Computed values

crystal; space group; case; functional; remark; energy of substitution [eV]
scandium monosulfide; P6_3/mmc, #194; W replacing Sc, 1 in every 16 substituted; MACE-MPA-0 (machine-learned potential); -; 4.3
L12-ordered Au3Cu; -; Mo replacing Au, 1 in every 24 substituted; r2SCAN+D3(BJ)-ATM; -; 1.5
1T-titanium disulfide; P-3m1, #164; Ag replacing Ti, 1 in every 9 substituted; r2SCAN+rVV10; -; 6.4
La2Pt4InSi3; C222; Ge substituting for Si (4-fold site), 1 in 9; DFT (PBEsol); -; 0.0
V6PdSb; Pm-3; Au substituting for Pd, 1 in 4; PET-OMat-S (machine-learned potential); -; 0.1
wolframite-type ScNbO4; P2/c; Au substituting for Sc, 1 in 4; SOGGA; doubtful: it includes the strain energy of another functional's geometry; 10.6
Pt8Au; I4/mmm, #139; Ga replacing Pt (next to 1 Au and 11 Pt), 1 in every 24 substituted; DFT (r2SCAN); -; -1.8
HfNiAl5; P4/mmm; Zr substituting for Hf, 1 in 4; PET-OMAD-S (machine-learned potential); -; -0.4
Pt5Se9Te; P1, #1; Fe replacing Pt (site 5 of 5), 1 in every 10 substituted; PET-OMat-S (machine-learned potential); doubtful: it includes the strain energy of another functional's geometry; 0.7
In4Ga4SSe7; Cm; Fe substituting for Ga (site 1 of 4), 1 in 8; rVV10; doubtful; 1.8
IrPTe; Pca2_1, #29; Se replacing P, 1 in every 8 substituted; BLYP; doubtful: it includes the strain energy of another functional's geometry; 1.4
Ge8SiC; Imm2; As substituting for Si, 1 in 5; hybrid DFT (HSE06); doubtful: it includes the strain energy of another functional's geometry; 0.4
SiC2N4; Pn-3m, #224; Ni replacing C, 1 in every 16 substituted; hybrid DFT (HSE06); -; 4.5
B-niobium pentoxide; -; Al replacing Nb, 1 in every 8 substituted; r2SCAN+rVV10; doubtful: it includes the strain energy of another functional's geometry; 4.5
ScIn2AlN4; R3m; Pb substituting for Al, 1 in 4; hybrid DFT (HSE06); doubtful: it includes the strain energy of another functional's geometry; 6.4
thortveitite-type scandium pyrogermanate; -; As replacing Ge, 1 in every 8 substituted; DFT (r2SCAN); doubtful: two programs disagree under PBEsol; 3.2
RhSbSe; P2_13, #198; Ge replacing Sb, 1 in every 16 substituted; MS0; doubtful: it includes the strain energy of another functional's geometry; 1.0
MgRh4Zn2In; P4/mmm, #123; Al replacing Mg, 1 in every 4 substituted; DFT (r2SCAN); -; -1.6
Cr2Pt9Cu; P4/mmm; Ti substituting for Cr, 1 in 8; MACE-MPA-0 (machine-learned potential); -; -2.5
SrRh6As4; P-6m2; Sb substituting for As (9-fold site), 1 in 12; SevenNet-0 (machine-learned potential); -; 0.2
La2PdAu3Ge4; P4mm, #99; Pt replacing Au (5-fold site), 1 in every 12 substituted; WC; doubtful: it includes the strain energy of another functional's geometry; -1.0
chalcopyrite copper gallium telluride; -; Zn replacing Cu, +2% biaxial strain in the (001) plane, 1/8 doping; DFT (PBEsol); -; 0.2
Pd9Sn2Bi; P4/mmm; Zn substituting for Sn, 1 in 4; DFT (PBEsol); -; 0.6
ScTl2BiS4; P2/m, #10; Ge replacing Bi, 1 in every 4 substituted; hybrid DFT (HSE06); doubtful: it includes the strain energy of another functional's geometry; 1.1
Ti3Ni4; R-3, #148; Pb replacing Ti, 1 in every 12 substituted; DFT (PBEsol); doubtful: the cells may differ in a second way, such as a distortion that only some of them made, so their differences needn't come from the stated change; 1.2
HfTi4C2N3; R3m; S substituting for C (next to 6 Ti), 1 in 8; rMS-RPBEl; doubtful: it includes the strain energy of another functional's geometry; 0.7
epsilon-Fe5Al8; -; Ni replacing Fe (12-fold site), 1 in every 10 substituted; SOGGA11; doubtful: it includes the strain energy of another functional's geometry; -0.1
cerium disilicide; I4_1/amd, #141; Ge replacing Si, 1 in every 20 substituted; PET-OMat-S (machine-learned potential); -; 0.2
Al2SSe2; I4_1md, #109; As replacing S, 1 in every 6 substituted; DFT (PBEsol); -; 2.4
SbBO3; -; Ti replacing Sb in a sheet, 1 in every 6 substituted; DFT (r2SCAN); -; -3.2
LuCo3; C2/m, #12; Ir replacing Co (site 2 of 3), 1 in every 27 substituted; DFT (PBEsol); -; -0.3
InSnBr3; R3c, #161; Cd replacing In, 1 in every 6 substituted; MACE-MPA-0 (machine-learned potential); -; 0.4